Calculated properties

bare Mo(110), surface Mo atom (bonded to 10 Mo, and to 2 Cl and W of the adsorbate; 0.3 Å above the adsorbate-free surface's top heavy atom; one of 2 alike) beside reacted WCl5 (split into ClW (on Mo) and 4 × Cl (on Mo)), coverage 0.89 per nm² | r2SCAN+rVV10 (remark: other products may be lower) | shortest Mo–Mo bond: 2.72 Å | maximum bond distance r_max(Mo–Mo): 3.28 Å | d_min(Mo_surf–Cl_ads): 2.59 Å | maximum bond length r_max(Mo–Cl_ads): 2.60 Å | Mo(surface)-W(adsorbate) bond distance: 2.68 Å